According to r2SCAN ΔSCF on r2SCAN+rVV10 geometries, a C atom (in C6H17HfN2O; bonded to 2 H, N and C; one of 2 alike) of the adsorbed product of the step O-Hf(NEtMe)3* + H2O → O-Hf(NEtMe)2(OH)* + HNEtMe (earlier: Hf(NEtMe)4 binds at O-H and loses NEtMe as HNEtMe) on hydroxyl-covered monoclinic HfO2(001) with a bridging OH density of 7.6 × 10¹⁴ cm⁻² (adsorption density 0.95 nm⁻²) (remark: not checked against measurements; the product may have lower forms) has a ΔBE(C 1s) vs. gas-phase TEMAHf (reference C bonded to 2 H, N and C) of -0.49 eV, an initial-state part of the C 1s shift (relative to C bonded to 2 H, N and C in gaseous Hf(NEtMe)4) of 0.38 eV and a final-state (screening) part of the C 1s shift (relative to C bonded to 2 H, N and C in gaseous Hf(NEtMe)4) of -0.87 eV.

According to RPBE ΔSCF on r2SCAN+rVV10 geometries, a C atom (bonded to 3 H and C) of intact adsorbed Pt(MeCp)Me3 on clean RuAl(110) (adsorption density 1.00 nm⁻²) (remark: not checked against measurements; partly dissociated, with a bond stretched by over 18%; at best metastable, as a reacted form is lower) has a core-level C 1s binding-energy shift (relative to C bonded to 3 H and C in gaseous Pt(MeCp)Me3, after adding the adsorbate-free surface's work function) of -1.46 eV.

According to r2SCAN ΔSCF on r2SCAN+rVV10 geometries, a C atom (bonded to H, 2 C and Ru; one of 3 alike) of intact adsorbed (2,4-dimethylpentadienyl)(ethylcyclopentadienyl)ruthenium on clean Ru(0001) (adsorption density 0.99 nm⁻²) (remark: not checked against measurements; partly dissociated, with a bond stretched by over 18%) has a core-level C 1s binding-energy shift (relative to C bonded to H, 2 C and Ru in gaseous Ru(EtCp)(dmpd), 1.43, 1.43 and 2.18 Å from its heavy neighbours, after adding the adsorbate-free surface's work function) of -0.32 eV, an initial-state part of the C 1s shift (relative to C bonded to H, 2 C and Ru in gaseous Ru(EtCp)(dmpd), 1.43, 1.43 and 2.18 Å from its heavy neighbours, after adding the adsorbate-free surface's work function) of 1.72 eV and a final-state (screening) part of the C 1s shift (relative to C bonded to H, 2 C and Ru in gaseous Ru(EtCp)(dmpd), 1.43, 1.43 and 2.18 Å from its heavy neighbours, after adding the adsorbate-free surface's work function) of -2.04 eV.

According to PBEsol ΔSCF on r2SCAN+rVV10 geometries, a C atom (bonded to 2 F, and to 2 Rh of the surface) of intact adsorbed CF2 on clean Rh(111) (adsorption density 1.01 nm⁻²) (remark: not checked against measurements) has a carbon 1s core-electron binding energy shift (ΔCEBE) from C bonded to 2 F in gaseous CF2, after addition of the work function of the surface without adsorbate of -5.72 eV.

According to PBEsol ΔSCF on r2SCAN+rVV10 geometries, a C atom (in a molecule with no bond to the surface; bonded to 3 H and C; one of 4 alike) of intact adsorbed Zr(NEtMe)4 on non-crystalline SiO2 carrying 4.1 Si-CH3 terminations per nm² of surface (adsorption density 0.69 nm⁻²) (remark: not checked against measurements; one small patch, and a learned potential made the glass) has a core-level C 1s binding-energy shift (relative to C bonded to 3 H and C in gaseous Zr(NEtMe)4) of -0.84 eV.

According to r2SCAN ΔSCF on r2SCAN+rVV10 geometries, a C atom (in CH3; bonded to 3 H, and to O of the surface) of reacted AlMe2(OiPr) (split into C4H10AlO (on Ir and O) and CH3 (on O)) on Ir(111) surface with a 1/4 ML (2×2) oxygen overlayer in fcc hollow sites (adsorption density 0.98 nm⁻²) (remark: not checked against measurements; other products may be lower) has a binding-energy shift of the C 1s photoelectron peak, vacuum-referenced by adding the adsorbate-free surface's work function, relative to C attached to 3 H and one Al in gas-phase Me2AlOiPr of 1.66 eV, an initial-state part of the C 1s shift (relative to C bonded to 3 H and Al in gaseous AlMe2(OiPr), after adding the adsorbate-free surface's work function) of 3.43 eV and a final-state (screening) part of the C 1s shift (relative to C bonded to 3 H and Al in gaseous AlMe2(OiPr), after adding the adsorbate-free surface's work function) of -1.77 eV.

According to RPBE ΔSCF on r2SCAN+rVV10 geometries, a C atom (in C2H6N; bonded to 3 H and N; one of 2 alike) of reacted Ta(NMe2)5 (split into C8H24N4Ta (on Co and Si) and C2H6N (on Si)) on clean CoSi2(111) surface with Si–Co–Si trilayer termination (adsorption density 0.91 nm⁻²) (remark: not checked against measurements; other products may be lower) has a C 1s binding energy shift relative to C bonded to 3 H and N in gas-phase Ta(NMe2)5, with the work function of the adsorbate-free surface added of -0.22 eV.

According to PBEsol ΔSCF on r2SCAN+rVV10 geometries, a C atom (bonded to O and Ru; one of 2 alike) of intact adsorbed RuCpEt(CO)2 on amorphous Al2O3 with a surface OH density of 7.2 nm⁻² (adsorption density 0.90 nm⁻²) (remark: not checked against measurements; one small patch, and a learned potential made the glass; the surface is metastable, as it has a lower form) has a core-level C 1s binding-energy shift (relative to C bonded to O and Ru in gaseous RuCpEt(CO)2) of -0.15 eV.

According to HSE06 ΔSCF on r2SCAN+rVV10 geometries, a C atom (bonded to 3 H and Al, and to Al of the surface) of intact adsorbed AlMe2Cl on clean AlN(10-10) (adsorption density 1.08 nm⁻²) (remark: not checked against measurements; at best metastable, as a reacted form is lower) has a C 1s photoelectron binding-energy shift ΔEb, taking C bonded to 3 H and Al in gaseous AlCl(CH3)2 as zero of -0.64 eV.

According to r2SCAN ΔSCF on r2SCAN+rVV10 geometries, a C atom (in a molecule with no bond to the surface; bonded to 2 H and 2 C; one of 2 alike) of intact adsorbed Ru(EtCp)2 on amorphous InGaZnO4 with a surface OH density of 6.9 nm⁻² (adsorption density 0.86 nm⁻²) (remark: not checked against measurements; one small patch, and a learned potential made the glass; the surface is metastable, as it has a lower form) has a core-level C 1s binding-energy shift (relative to C bonded to 2 H and 2 C in gaseous Ru(EtCp)2) of -0.36 eV, an initial-state part of the C 1s shift (relative to C bonded to 2 H and 2 C in gaseous Ru(EtCp)2) of 0.41 eV and a final-state (screening) part of the C 1s shift (relative to C bonded to 2 H and 2 C in gaseous Ru(EtCp)2) of -0.77 eV.

At the PBEsol ΔSCF on r2SCAN+rVV10 geometries level, a C atom (bonded to 3 H and N; one of 2 alike) of intact adsorbed SiMe3(NMe2) on pristine monoclinic ZrO2(-111) (adsorption density 0.75 nm⁻²) (remark: not checked against measurements) shows a ΔEB(C 1s) relative to C bound to one N and 3 H in gaseous (CH3)3SiN(CH3)2 of -0.51 eV.

At the PBEsol ΔSCF on r2SCAN+rVV10 geometries level, a C atom (in C4H8O; bonded to H, O and C, and to Si of the surface) of reacted butanal (inserted into a surface Si-Si bond) on chlorine-passivated Si(100)-2×1 surface with a single Cl on every dimer atom (adsorption density 0.85 nm⁻²) (remark: not checked against measurements; other products may be lower) shows a core-level C 1s binding-energy shift (relative to C bonded to H, O and C in gaseous butanal) of -2.78 eV.

According to r2SCAN ΔSCF on HSE06 geometries, a C atom (bonded to 3 Si at 1.76 to 1.77 Å; 3.2 Å from the defect's centre; 1.5 Å into the 4H-SiC from the interface at the Si face (0001) of 4H-SiC) at a regular C-C bond with added H (charge -1; 0.5 Å into the 4H-SiC from the interface at the Si face (0001) of 4H-SiC) in a stack of 4H-SiC/SiO2 heterostructure formed on the polar faces (model no. 4) (remark: atoms' shifts narrowly missed their lab check; one small model of the interface; the named bond stays whole, and another breaks) has a C 1s core-level shift relative to the mean binding energy inside defect-free 4H-SiC of -2.49 eV.

According to r2SCAN ΔSCF on r2SCAN+rVV10 geometries, a C atom (in C12H11Mo; bonded to 2 C, and to 3 Mo of the surface) of reacted Mo(C6H6)2 (split into C12H11Mo (on Mo) and H (on Mo)) on clean Mo(110) (adsorption density 0.89 nm⁻²) (remark: not checked against measurements; other products may be lower) has a core-level C 1s binding-energy shift (relative to C bonded to H, 2 C and Mo in gaseous Mo(C6H6)2, after adding the adsorbate-free surface's work function) of -1.78 eV, an initial-state part of the C 1s shift (relative to C bonded to H, 2 C and Mo in gaseous Mo(C6H6)2, after adding the adsorbate-free surface's work function) of 1.12 eV and a final-state (screening) part of the C 1s shift (relative to C bonded to H, 2 C and Mo in gaseous Mo(C6H6)2, after adding the adsorbate-free surface's work function) of -2.90 eV.

According to r2SCAN ΔSCF on r2SCAN+rVV10 geometries, a C atom (in C4H8O; bonded to H, C and O, and to O of the surface) of reacted butanal (turned into C4H9O2 (with OH from the slab, on Ti)) on O-terminated TiN(111) (1 ML of O on the sites of the next N layer, with H on one third of the O atoms) (adsorption density 1.08 nm⁻²) (remark: not checked against measurements; an idealized termination; other products may be lower) has a core-level C 1s binding-energy shift (relative to C bonded to H, O and C in gaseous butanal, after adding the adsorbate-free surface's work function) of -2.58 eV, an initial-state part of the C 1s shift (relative to C bonded to H, O and C in gaseous butanal, after adding the adsorbate-free surface's work function) of 0.08 eV and a final-state (screening) part of the C 1s shift (relative to C bonded to H, O and C in gaseous butanal, after adding the adsorbate-free surface's work function) of -2.66 eV.

At the r2SCAN ΔSCF on r2SCAN+rVV10 geometries level, a C atom (bonded to H and 2 C; one of 5 alike) of intact adsorbed aniline on clean NiAl(110) (adsorption density 1.08 nm⁻²) (remark: not checked against measurements) shows an EB(C 1s) + φ(adsorbate-free surface) − EB(C 1s of aniline gas, site bonded to H and 2 C with heavy atoms at 1.39 and 1.39 Å) of -0.56 eV, an initial-state part of the C 1s shift (relative to C bonded to H and 2 C in gaseous aniline, 1.39 and 1.39 Å from its heavy neighbours, after adding the adsorbate-free surface's work function) of 1.53 eV and a final-state (screening) part of the C 1s shift (relative to C bonded to H and 2 C in gaseous aniline, 1.39 and 1.39 Å from its heavy neighbours, after adding the adsorbate-free surface's work function) of -2.09 eV.

According to PBEsol ΔSCF on r2SCAN+rVV10 geometries, a C atom (in C2H5S; bonded to 2 H, C and S) of the adsorbed product of the step EtSH → SEt* + H* (EtSH dissociates at a bond to H) on clean Co(0001) (adsorption density 1.19 nm⁻²) (remark: not checked against measurements; the product may have lower forms) has a core-level C 1s binding-energy shift (relative to C bonded to 2 H, C and S in gaseous EtSH, after adding the adsorbate-free surface's work function) of -1.66 eV.

According to r2SCAN ΔSCF, P on C's site next to interstitial H in 4H-SiC (P63mc) (4H polytype, charge 0, on the C site with 4 Si at 1.89 Å, atom: C with 4 Si at 1.86 to 1.89 Å, 2.3 Å from the defect) (remark: such values missed their lab check) has a C 1s core-level shift relative to the same site in the perfect crystal of -0.37 eV, a C 1s BE shift referenced to the mean over C sites in the pristine host of -0.34 eV, an initial-state C 1s binding-energy shift with respect to the corresponding site in the pristine crystal of -0.34 eV and a screening contribution to the C 1s binding-energy shift with respect to the corresponding site in the pristine crystal of -0.03 eV.

According to RPBE ΔSCF on r2SCAN+rVV10 geometries, a C atom (in C4H10AlO; bonded to 3 H and Al) of reacted AlMe2(OiPr) (split into C4H10AlO (on Ni and Si) and CH3 (on Si)) on clean NiSi(010) (Pnma setting, b the shortest axis) (adsorption density 0.44 nm⁻²) (remark: not checked against measurements; the thin slab distorts; the surface is metastable, as it has a lower form; other products may be lower) has a binding-energy shift of the C 1s photoelectron peak, vacuum-referenced by adding the adsorbate-free surface's work function, relative to C attached to 3 H and one Al in gas-phase Me2AlOiPr of -1.67 eV.

According to HSE06 ΔSCF on r2SCAN+rVV10 geometries, a C atom (in C5H5Mg; bonded to H and 2 C; one of 3 alike) of the adsorbed product of the step N-H* + MgCp2 → N-Mg(C5H5)* + CpH on β-Si3N4(0001) with 6.0 NH2 and 6.0 NH per nm² (coverage 0.67 per nm²) (remark: not checked against measurements; the product may have lower forms) has a C 1s binding energy shift relative to C bonded to H, 2 C and Mg in gas-phase MgCp2 of -2.34 eV.